Crystal & Symmetry & Case & Functional & Computed minimum vertical band gap [eV] & E(ε) − E(0) [meV/atom] & Applied uniaxial stress (σ > 0 for tension) [GPa] \\
\hline
InSiTe$_3$ & P$\bar{3}$1m & -0.8% uniaxial strain along [1-100] & HSE06+D3 & 1.298 & 0.448 & -0.574 \\